DFT results

Q: What does r2SCAN+D3(BJ) give for monoclinic Nb6SnWS16 (Pm) (remark: doubtful: the average over energy may be far from the value at the Fermi level itself, and can even change the other way)?
A: The density of states within about 0.4 eV of the Fermi level is 0.604 states/eV per atom.

Q: What does DFT-HSE06 give for the (100) tetragonal Sr2NiO3Cl surface (P4/nmm) (3.8 Å film)?
A: The ionization energy is 6.2 eV.

Q: What does DFT-HSE06 give for Ti incorporated on the Ta sublattice in orthorhombic TaIrSi (Pnma) (1 in 8)?
A: The density of states within about 0.4 eV of the Fermi level is 0.239 states/eV per atom.

Task: estimate the DFT-PBEsol result for the (110) cubic FrRbMnF6 surface (F-43m) (6.3 Å film).
Answer: net moment 0.3 μB/atom

Q: What does r2SCAN+D3(BJ) give for a sheet of orthorhombic NaCN4H3O (Pmma) (2 layers)?
A: The ionization energy is 6.9 eV.

Task: estimate the SOGGA result for Rh incorporated on the Ir sublattice (next to 12 Ir) in tetragonal Ir3Cu (P4/mmm) (4.17% Rh).
Answer: density of states within about 0.4 eV of the Fermi level 0.806 states/eV per atom

Q: What does DFT-HSE06 give for monoclinic LaY2Lu3N6 (C2/m) (remark: doubtful: it includes the strain energy of another functional's geometry)?
A: The energy of mixing from LaY5N6 and LaLu5N6 in the C2/m structure is 3.656 meV/atom.

Q: What does MS0 give for Au incorporated on the Hg sublattice in monoclinic HgO (C2/c) (1 in 18)?
A: The calculated widest gap near the Fermi level is 1.164 eV and the calculated gap between filled and empty levels is 0.000 eV.
Experiment gives undoped HgO (Pnma) a band gap of 2.2 eV.